Simulation summary

the gas-phase dissociation Ni(dmap)2 → Ni(dmap) + dmap, dmap: 1-dimethylamino-2-propoxo by PBE0-D3(BJ)//ωB97X-D3(BJ) (remark: not checked against measurements; the double hybrid and the other functionals disagree) → bond cleavage energy at 0 K 4.25 eV
vapor-phase elimination of atomic Br from CHBrI to give CHI by B2GP-PLYP-D3(BJ)//ωB97X-D3(BJ) (remark: not checked against measurements; a ground state's spin is unsure) → bond cleavage energy at 0 K 3.11 eV
vapor-phase elimination of atomic Br from MoCl₃Br₂ to give MoCl₃Br by r²SCAN-D4//ωB97X-D3(BJ) (remark: not checked against measurements) → bond cleavage energy at 0 K 1.47 eV
the gas-phase dissociation SnCl2(AsH3) → SnCl2 + AsH3 by CCSD(T)//ωB97X-D3(BJ) (remark: not checked against measurements) → bond cleavage energy at 0 K 0.30 eV
gas-phase dissociation SiEt(OMe)3 → Si(OMe)3 + C2H5 by PBE0-D3(BJ)//ωB97X-D3(BJ) (remark: not checked against measurements) → bond cleavage energy at 0 K 3.78 eV
gas-phase dissociation SnMe(OH)3 → SnMe(OH)2 + OH by B2GP-PLYP-D3(BJ)//ωB97X-D3(BJ) (remark: not checked against measurements) → bond cleavage energy at 0 K 3.90 eV
vapor-phase elimination of atomic F from SiF₄ to give SiF₃ by ωB97M-V//ωB97X-D3(BJ) (remark: not checked against measurements) → bond cleavage energy at 0 K 7.02 eV
the gas-phase dissociation FeCl2(CO)2 → FeCl2(CO) + CO by r²SCAN-D4//ωB97X-D3(BJ) (remark: not checked against measurements) → bond cleavage energy at 0 K 0.79 eV